DFT results

Formula; Case; Functional; Remark; Gain of s electrons in the atom's sphere (relative to the same atom without the defect)
low-density a-InGaZnO₄ (ρ = 4.75 g/cm³); "Zn atom (with a share of the trapped electrons; neighbours O at 1.99, 2.00 and 2.04 Å; nearest metal Zn at 2.35 Å; 2.98 Å from the defect) at an O vacancy holding one H (charge -1; as H on metal; the missing O was bonded to 1 In, 2 Ga and 1 Zn; nearest metals Ga at 1.9 Å, Ga at 2.2 Å, In at 2.3 Å, Ga at 2.9 Å and Zn at 3.0 Å)"; r²SCAN; "a learned potential made the glass; metals trap two of the electrons, and in HSE06 such forms are almost never as stable as charge +1"; 0.07
amorphous 1:3:6 indium-gallium-zinc oxide; "Zn atom (with a share of the trapped electrons; neighbours O at 2.03, 2.03 and 2.05 Å; nearest metal Zn at 2.49 Å; 2.82 Å from the defect) at an O vacancy holding one H (charge -1; as H on metal; the missing O was bonded to 1 In and 2 Zn; nearest metals Zn at 1.8 Å, In at 2.1 Å, Zn at 2.8 Å, Zn at 2.8 Å and Zn at 3.0 Å)"; r²SCAN; "a learned potential made the glass; it may ionize in a larger cell; metals trap two of the electrons, and in HSE06 such forms are almost never as stable as charge +1"; 0.08
amorphous gallium-zinc oxide (1:1 Ga:Zn); "Ga atom (with a share of the trapped electrons; neighbours O at 1.88, 1.91 and 2.00 Å; nearest metal Zn at 2.38 Å; 1.34 Å from the defect) at an O vacancy holding one H (charge -1; as H on metal; the missing O was bonded to 2 Ga and 2 Zn; nearest metals Ga at 1.3 Å, Zn at 1.8 Å, Zn at 2.1 Å, Zn at 3.2 Å and Zn at 3.4 Å)"; r²SCAN; "a learned potential made the glass; metals trap two of the electrons, and in HSE06 such forms are almost never as stable as charge +1"; 0.14
amorphous indium-gallium oxide (1:2 In:Ga); "Ga atom (with a share of the trapped electrons; neighbours O at 1.90, 1.92 and 1.94 Å; nearest metal Ga at 2.42 Å; 1.83 Å from the defect) at an O vacancy (charge 0; the missing O was bonded to 4 Ga; nearest metals Ga at 1.8 Å, Ga at 2.1 Å, Ga at 2.3 Å, Ga at 2.3 Å and Ga at 3.2 Å)"; r²SCAN; a learned potential made the glass; 0.17
amorphous 1:2:1 indium-gallium-zinc oxide; "Ga atom (with a share of the trapped electrons; neighbours O at 1.89, 1.91 and 2.00 Å; nearest metal In at 2.76 Å; 1.65 Å from the defect) at an O vacancy (charge 0; the missing O was bonded to 1 In, 2 Ga and 1 Zn; nearest metals Ga at 1.6 Å, In at 1.7 Å, Ga at 2.5 Å, Zn at 2.6 Å and In at 3.8 Å)"; r²SCAN; a learned potential made the glass; 0.10
non-crystalline Ga₂O₃; "Ga atom (with a share of the trapped electrons; neighbours O at 1.81, 1.93 and 1.95 Å; nearest metal Ga at 2.42 Å; 1.34 Å from the defect) at an O vacancy (charge 0; the missing O was bonded to 3 Ga; nearest metals Ga at 1.3 Å, Ga at 1.8 Å, Ga at 1.9 Å, Ga at 3.2 Å and Ga at 3.4 Å)"; r²SCAN; "a learned potential made the glass; includes a lasting rearrangement of the glass"; 0.14
amorphous 1:1:4 indium-gallium-zinc oxide; "In atom (with a share of the trapped electrons; neighbours O at 2.10, 2.12, 2.13, 2.28 and 2.44 Å; nearest metal In at 3.20 Å; 2.17 Å from the defect) at an O vacancy (charge 0; the missing O was bonded to 2 In and 2 Zn; nearest metals In at 1.8 Å, In at 2.2 Å, Zn at 2.4 Å, Zn at 3.0 Å and Zn at 3.4 Å)"; r²SCAN; "a learned potential made the glass; it may ionize in a larger cell"; 0.05
amorphous gallium-zinc oxide (1:5 Ga:Zn); "Zn atom (with a share of the trapped electrons; neighbours O at 1.95, 1.98 and 2.08 Å; nearest metal Ga at 2.40 Å; 4.55 Å from the defect) at interstitial H (charge -1; as a hydroxyl; nearest metals Zn at 2.2 Å, Ga at 2.3 Å, Zn at 2.5 Å, Zn at 2.6 Å and Zn at 2.7 Å)"; r²SCAN; "a learned potential made the glass; metals trap two of the electrons, and in HSE06 such forms are almost never as stable as charge +1; includes a lasting rearrangement of the glass"; 0.08